Within rev-vdW-DF2, a bilayer of GaSe-type Ga2SSe (S-Ga-Ga-Se from the bottom) on GaS in AbbA CaaC stacking (sites lettered from the bottom, anions in capitals, strained to a common lattice) (remark: not checked against measurements) is found to have a VBM relative to the vacuum level above of -5.831 eV and a CB edge position vs. top vacuum level of -3.992 eV.
the AbC BcA-stacked ZrSSe/SnS2 heterobilayer with ZrSSe on top, ordered Se-Zr-S from the bottom (sites lettered from the bottom, anions in capitals, strained to a common lattice) was studied in LDA (remark: not checked against measurements), where its VBM relative to the vacuum level above equals -5.830 eV and its CB edge position vs. top vacuum level equals -5.497 eV.
Within r²SCAN+rVV10, a two-layer SnSSe-on-GaSe stack in AbbA BcA order, Se-Sn-S from the bottom within SnSSe (sites lettered from the bottom, anions in capitals, strained to a common lattice) (remark: not checked against measurements) is found to have a valence-band maximum (VBM) energy referenced to the upper vacuum level, at a fraction 0.21 of the path from Γ to K of -6.320 eV, a share of the VBM partial charge density in layer 1 from the bottom of 89 %, a share of the VBM partial charge density in layer 2 from the bottom of 11 %, an E_C(M) − E_vac,top of -5.391 eV, a fraction of the CBM state localized on layer 1 from the bottom of 3 % and a fraction of the CBM state localized on layer 2 from the bottom of 97 %.
a 4-layer GaSe slab stacked AbbA BaaB AbbA BaaB from bottom to top (sites lettered from the bottom, anions in capitals) was studied in HSE06 on r²SCAN+rVV10 geometries (remark: not checked against measurements), where its top of the valence band at 0.08 of the distance from Γ to M referred to the vacuum level above equals -5.739 eV, its share of the VBM partial charge density in layer 1 from the bottom equals 14 %, its share of the VBM partial charge density in layer 2 from the bottom equals 36 %, its share of the VBM partial charge density in layer 3 from the bottom equals 36 %, its share of the VBM partial charge density in layer 4 from the bottom equals 14 % and its CBM energy at the Γ point referenced to the top-surface vacuum level equals -3.602 eV.
Within rev-vdW-DF2, a bilayer of boron phosphide on WSSe (S-W-Se from the bottom) in AbA Cb stacking (sites lettered from the bottom, anions in capitals, strained to a common lattice) (remark: not checked against measurements) is found to have a VBM relative to the vacuum level above of -5.012 eV and a CB edge position vs. top vacuum level of -4.442 eV.
a ZrSSe (Se-Zr-S from the bottom) on ZrSe2 bilayer in AbC AbC stacking (sites lettered from the bottom, anions in capitals, strained to a common lattice) was studied in optB86b-vdW (remark: not checked against measurements), where its VBM relative to the vacuum level above equals -5.604 eV and its CB edge position vs. top vacuum level equals -5.324 eV.
SnS-structured monolayer PbSnSeTe with Sn and Te uppermost and Pb and Se lowermost (relaxed from a polar start) was studied in HSE06 on r²SCAN+rVV10 geometries (remark: not checked against measurements), where its valence band top relative to E_vac above the layer, at k = 0.83 k_X on Γ–X equals -4.430 eV and its conduction band minimum relative to the vacuum above (at 0.11 of the way from X to S) equals -3.409 eV.